O vacancy near the interface of amorphous HfO2 on single-layer WSe2, HfO2 (amorphous), 6.3 Å in from interface 1, site with hafnium coordination 3, μe at the valence band top of WSe2 (monolayer), energy referred to O2 molecules by HSE06+D3(BJ) (remark: one site in one model; a nearby site is lower; a lower state of another sort isn't counted; includes a wider rearrangement of the stack; not converged with the cell's size; a lower structure may be missing; not checked against measurements) => formation energy of the +2 charge state 2.28 eV
Hf(CH3OH)(MeCp)2(NH2) adsorbed on Hf/N-terminated HfN(100) by rev-vdW-DF2 (remark: this method missed its lab check; some starts fell apart, so it may be short-lived) => E_f [Hf(s)/CH4(g)/H2O(g)/NH3(g)/H2(g) references] 8.98 eV